DFT results

Cu$_{3}$VSeS$_{3}$ [R3m, #160], +1.5% biaxial strain in the (0001) plane
functional: DFT-r2SCAN
energy relative to the unstrained structure: 1.835 meV per atom
mean in-plane stress (negative in compression): 1.123 GPa

ordered Zr$_{0.25}$Ti$_{0.75}$Si [Cmc2$_{1}$, #36], -1.5% biaxial strain in the (100) plane
functional: PET-OMat-S (machine-learned potential)
energy relative to the unstrained structure: 5.964 meV per atom
mean in-plane stress (negative in compression): -4.150 GPa

ordered Si$_{0.5}$Sn$_{0.5}$ [Imm2, #44], +2.4% biaxial strain in the (001) plane
functional: DFT-PBE
energy relative to the unstrained structure: 9.084 meV per atom
mean in-plane stress (negative in compression): 2.096 GPa

Ti$_{4}$NbN$_{5}$ [R$\bar{3}$m, #166], +0.75% uniaxial strain along [11-20]
functional: PET-MAD-S 1.6 (machine-learned potential)
energy relative to the unstrained structure: 0.468 meV per atom
uniaxial stress (tension positive): 2.164 GPa

18R-zinc sulfide, +1% uniaxial strain along [0001]
functional: PET-MAD-S 1.6 (machine-learned potential)
energy relative to the unstrained structure: 0.745 meV per atom
uniaxial stress (tension positive): 1.208 GPa

ordered NbAs$_{0.5}$P$_{0.5}$ [Cm, #8], -4.5% uniaxial strain along [100]
functional: PET-MAD-S 1.6 (machine-learned potential)
energy relative to the unstrained structure: 20.31 meV per atom
uniaxial stress (tension positive): -9.157 GPa

SRO [I4/mcm, #140], +2% uniaxial strain along [110]
functional: CHGNet 0.3.0 (machine-learned potential)
energy relative to the unstrained structure: 2.193 meV per atom
uniaxial stress (tension positive): 2.771 GPa

magnesium metasilicate [R3c, #161], -2.4% uniaxial strain along [1-100]
functional: DFT-PBEsol
energy relative to the unstrained structure: 6.291 meV per atom
uniaxial stress (tension positive): -10.03 GPa

NiPtAg$_{6}$Cu$_{8}$ [Pm, #6], -2.4% biaxial strain in the (010) plane
functional: DFT-PBEsol
remark: doubtful
energy relative to the unstrained structure: 10.24 meV per atom

ordered Sn$_{0.5}$Ge$_{0.5}$Se$_{0.75}$Te$_{0.25}$ [Pm, #6], +3.38% shear strain between [010] and [001]
functional: rev-vdW-DF2
energy relative to the unstrained structure: 1.382 meV per atom
shear stress component: 0.493 GPa

HfSeTe, free-standing 2D crystal, +0.75% biaxial strain in its plane
functional: RPBE
energy relative to the unstrained structure: 0.647 meV per atom
mean in-plane 2D stress (positive = tensile): 0.436 N/m

Fe3CoPdNi [Cm], +2.4% uniaxial strain along [001]
functional: SevenNet-l3i5 (machine-learned potential)
energy relative to the unstrained structure: 1.542 meV per atom
uniaxial stress (tension positive): 1.498 GPa

Cu2CdSnO4 [C2/m], -1.5% biaxial strain in the (001) plane
functional: DFT-PBE
energy relative to the unstrained structure: 4.718 meV per atom
mean in-plane stress (negative in compression): -3.208 GPa

ordered Ga$_{0.75}$Al$_{0.25}$P [Cm, #8], +2% biaxial strain in the (010) plane, other dimensions held
functional: SevenNet-0 (machine-learned potential)
energy relative to the unstrained structure: 8.586 meV per atom
mean in-plane stress (negative in compression): 3.193 GPa

Li3N [P6/mmm], -0.5% uniaxial strain along [0001]
functional: DFT-PBEsol
energy relative to the unstrained structure: 0.204 meV per atom
uniaxial stress (tension positive): -0.753 GPa

hafnium diselenide, free-standing 2D crystal, +1% biaxial strain in its plane
functional: BLYP
energy relative to the unstrained structure: 2.385 meV per atom
mean in-plane 2D stress (positive = tensile): 0.970 N/m

Na2O [Pnma], +2% uniaxial strain along [100]
functional: DFT-PBE
energy relative to the unstrained structure: 1.265 meV per atom
uniaxial stress (tension positive): 1.498 GPa

CrMoN2 [P63/mmc], +2.4% biaxial strain in the (0001) plane
functional: CHGNet 0.3.0 (machine-learned potential)
energy relative to the unstrained structure: 13.65 meV per atom
mean in-plane stress (negative in compression): 8.063 GPa

Bi$_{2}$TeI [R$\bar{3}$m, #166], +0.75% biaxial strain in the (0001) plane
functional: PBE+D3(BJ)
energy relative to the unstrained structure: 0.604 meV per atom
mean in-plane stress (negative in compression): 0.359 GPa

Ba$_{3}$Ti$_{2}$SnO$_{9}$ [Cmmm, #65], -1% biaxial strain in the (001) plane
functional: DFT-PBE
energy relative to the unstrained structure: 2.842 meV per atom
mean in-plane stress (negative in compression): -3.170 GPa

Td-tantalum iridium telluride, +2% biaxial strain in the (001) plane
functional: r²SCAN+D3(BJ)
energy relative to the unstrained structure: 5.620 meV per atom
mean in-plane stress (negative in compression): 1.809 GPa

ordered AlP$_{0.5}$As$_{0.5}$ [Pmn2$_{1}$, #31], +0.8% biaxial strain in the (001) plane
functional: PET-OMAD-S (machine-learned potential)
energy relative to the unstrained structure: 1.406 meV per atom
mean in-plane stress (negative in compression): 1.286 GPa

ordered MoS$_{0.5}$Te$_{1.5}$ [P3m1, #156], +1% biaxial strain in the (0001) plane
functional: rev-vdW-DF2
energy relative to the unstrained structure: 2.250 meV per atom
mean in-plane stress (negative in compression): 1.650 GPa

Hf$_{3}$W$_{3}$Zr$_{2}$C$_{4}$ [P3m1, #156], +3.6% biaxial strain in the (0001) plane
functional: PET-MAD-S 1.6 (machine-learned potential)
energy relative to the unstrained structure: 42.10 meV per atom
mean in-plane stress (negative in compression): 12.10 GPa

Ag$_{5}$CuSn$_{2}$ [Pmm2, #25], -3% uniaxial strain along [100]
functional: MACE-MPA-0 (machine-learned potential)
energy relative to the unstrained structure: 3.066 meV per atom
uniaxial stress (tension positive): -1.787 GPa

ordered In$_{0.5}$Ga$_{0.5}$As$_{0.5}$Sb$_{0.5}$ [P3m1, #156], +0.5% biaxial strain in the (0001) plane
functional: PET-MAD-S 1.6 (machine-learned potential)
energy relative to the unstrained structure: 0.444 meV per atom
mean in-plane stress (negative in compression): 0.487 GPa

Ga$_{2}$CS [R3m, #160], -1% uniaxial strain along [0001]
functional: r²SCAN+D3(BJ)
energy relative to the unstrained structure: 0.881 meV per atom
uniaxial stress (tension positive): -1.688 GPa

MgSn5O6 [Cm], +0.8% uniaxial strain along [010]
functional: CHGNet 0.3.0 (machine-learned potential)
energy relative to the unstrained structure: 0.326 meV per atom
uniaxial stress (tension positive): 0.703 GPa

4H-silicon carbide, -3% uniaxial strain along [0001], other dimensions held
functional: GFN1-xTB (tight binding)
energy relative to the unstrained structure: 15.02 meV per atom
uniaxial stress (tension positive): -14.52 GPa

ScGa$_{3}$O$_{6}$ [R3, #146], +2.25% uniaxial strain along [11-20], other dimensions held
functional: MACE-MPA-0 (machine-learned potential)
energy relative to the unstrained structure: 5.084 meV per atom
uniaxial stress (tension positive): 6.771 GPa

ordered In$_{0.5}$Ga$_{0.5}$Se$_{0.5}$Te$_{0.5}$ [R3m, #160], +2.4% biaxial strain in the (0001) plane
functional: PBE+D3(BJ)
energy relative to the unstrained structure: 7.684 meV per atom
mean in-plane stress (negative in compression): 1.714 GPa

cubic perovskite lanthanum aluminate, -1.6% uniaxial strain along [111]
functional: DFT-r2SCAN
energy relative to the unstrained structure: 3.757 meV per atom
uniaxial stress (tension positive): -6.701 GPa